Calculated properties

[r²SCAN+U] USrTlCl6 (P-31c): mean Bader basin volume (Tl) = 34.7 Å³, mean Bader basin volume (Sr) = 19.2 Å³, mean Bader basin volume (U) = 22.0 Å³, mean Bader basin volume (Cl) = 37.8 Å³
[r²SCAN+U] RuFeY2O7 (Imma): mean Bader basin volume (Y) = 12.1 Å³, mean Bader basin volume (Fe) = 7.7 Å³, mean Bader basin volume (Ru) = 10.0 Å³, mean Bader basin volume (O) = 12.6 Å³